Simulation summary

ωB97M-V//ωB97X-D3(BJ) predicts that gaseous Mo(C2H4)(CO)⁺ (sextet, cation of: carbonyl(ethylene)molybdenum) (remark: a ground state's spin is unsure) has an electronic energy of the quartet relative to the sextet of 0.06 eV.
r2SCAN+rVV10 predicts that an inhibitor layer of pyridine (bound by pyridine + H* → C5H6N*) on a-WO<sub>3</sub> surface (4.1 OH nm⁻²) representing the native oxide of tungsten (A = 1.46 nm² per cell) (remark: this method missed its lab check on layers' densities and losses; one more molecule would fit; one patch of a glass that a learned potential made; this layer may not form) has a saturation density of molecules, until sites are exhausted or further molecules bind over 0.5 eV more weakly than the first of 1.4 molecules per nm².
ωB97M-V//ωB97X-D3(BJ) gives gaseous CoOF2 (name: difluorooxocobalt) (remark: not checked against measurements) a vertical electron affinity (VEA) of 3.43 eV and an AEA of 4.44 eV.
HSE06 on r2SCAN geometries gives an In atom (bonded to 6 O at 2.14 to 2.36 Å) in In-Zn-O in the amorphous phase (In:Zn at. ratio 1:1) (pristine structure from quench run 1) (remark: such values missed their lab check, which had only other elements; a learned potential made the glass) a C_Q (e²qQ/h) of ¹¹⁵In of -201 MHz.
r2SCAN on r2SCAN+rVV10 geometries gives a surface Si atom (bonded to 3 N, and to I of the adsorbate; 1.5 Å below the adsorbate-free surface's top heavy atom) beside reacted HfI4 (split into HfI3 (on N) and I (on Si)) on amorphous Si<sub>3</sub>N<sub>4</sub> with NH<sub>2</sub> and NH surface densities of 4.3 and 4.3 nm⁻², respectively (adsorbed at a surface density of 0.86 × 10¹⁴ per cm²) (remark: one small patch, and a learned potential made the glass; the surface is metastable, as it has a lower form; other products may be lower) a Si Bader charge (ground state) of 2.84 e and a Bader charge of Si with the core hole (hole charge included) of 2.26 e.
PBE0-D3(BJ) predicts that the gas-phase reaction SiHMe(OEt)2 → SiMe(OEt) + EtOH (remark: not checked against measurements) has a 298 K reaction enthalpy of 286.8 kJ/mol and a ΔS<sub>rxn</sub> at 298 K and 1 bar of 185 J/(mol K).
HSE06 ΔSCF gives an N atom (bonded to 4 Ga at 1.94 to 1.96 Å; 6.3 Å into the GaN from the interface) in a stack of (1-100) GaN capped with Si<sub>3</sub>N<sub>4</sub> (remark: atoms' shifts narrowly missed their lab check; one small model of the interface) a ΔE<sub>B</sub>(N 1s) referenced to the average line position inside the GaN of 0.00 eV.
hybrid DFT (HSE06) predicts that interstitial H next to interstitial H in C in Fd-3m (in its lowest form at each charge) has a formation energy change ΔE<sub>form</sub> of the defect in charge state 0 for a -1.5% hydrostatic change in cell volume of 335 meV, a formation energy change ΔE<sub>form</sub> of the defect in charge state 0 for a +1.5% hydrostatic change in cell volume of -329 meV, a change in defect formation energy at -2% biaxial strain in the (001) plane, most favorable orientation, charge state 0 of 781 meV, a change in defect formation energy at +2% biaxial strain in the (001) plane, most favorable orientation, charge state 0 of -776 meV, a ΔE<sub>form</sub> (-1% strain, uniaxial stress ∥ [110], q = 0, most stable orientation) of 103 meV and a ΔE<sub>form</sub> (+1% strain, uniaxial stress ∥ [110], q = 0, most stable orientation) of -284 meV.
PBE0-D3(BJ) predicts that the gas-phase reaction Se(NEt2)2 + H2O → Se(NEt2)(OH) + HNEt2 (remark: not checked against measurements) has a 298 K reaction enthalpy of 19.5 kJ/mol and a ΔS<sub>rxn</sub> at 298 K and 1 bar of 42 J/(mol K).
r2SCAN+rVV10 predicts that the reaction O-H* + MoO2Cl2 → O-MoO2Cl* + HCl at a full inhibitor layer of HCOOH (bound by HCOOH + OH* → CHO2* + H2O; 4.5 per nm²), less one molecule per cell, on non-crystalline Al<sub>2</sub>O<sub>3</sub> with 7.2 surface OH groups per square nanometer (A = 1.11 nm² per cell) (remark: not checked against measurements; an unconfirmed saddle; one patch of a glass that a learned potential made; the slab has a lower form) has an E<sub>TS</sub> − E(separated reactants) of 0.19 eV and a transition-state energy relative to the adsorbed state of 1.09 eV.
hybrid DFT (HSE06) gives Mg/Hf co-substituted wurtzite Al<sub>0.75</sub>Sc<sub>0.25</sub>N with cation-site fractions of 2.08% Mg and 2.08% Hf (no applied stress, one SQS realization with cell contents Al<sub>34</sub>Sc<sub>12</sub>HfMgN<sub>48</sub>, uniformly poled (one domain)) (remark: not checked against measurements) a C<sub>11</sub> of 325 GPa, a C<sub>12</sub> of 146 GPa, a C<sub>13</sub> of 130 GPa, a C<sub>33</sub> of 239 GPa and a C<sub>44</sub> of 105 GPa.
DD-r2SCAN predicts that In on Si's site next to a vacancy of Si in diamond cubic Si in Fd-3m (net spin 1 μB at charge 0 and 2 μB at charge -1) (remark: it has rearranged away from the named sites; the spin is unsure) has a trap level E<sub>t</sub> − E<sub>v</sub> (0/-1) of 0.57 eV and a trap depth E<sub>c</sub> − E<sub>t</sub> (0/-1) of 0.57 eV.